Within scalar-relativistic r²SCAN, an isolated neutral V–Pt atom pair (lowest state found, V(r)/(Z_1Z_2e²/4πε_0r)) (remark: not checked against measurements) is found to have a screening function φ(0.3 Å) of 0.116, a screening function φ(0.35 Å) of 0.0902, a screening function φ(0.4 Å) of 0.0703, a screening function φ(0.45 Å) of 0.0555, a screening function φ(0.5 Å) of 0.0445 and a screening function φ(0.6 Å) of 0.0293.